First-principles data

r²SCAN gives F as an interstitial at the interface of C49-TiSi2(021) on Si(110) (0.6×10¹⁴ per cm²) (remark: another sort of site lies lower; the contact is strongly strained; an idealized interface; this method failed its lab check) a solute segregation energy ΔE_seg referenced to a bulk-like site in Si of -2.39 eV and an E_interface − E_bulk(C49-TiSi2) of the dopant of -3.65 eV.